Task: estimate the DFT (r2SCAN) result for the (101) surface of PdSn (Pnma) (ending in Pd over PdSn).
Answer: surface formation energy 1.11 J m-2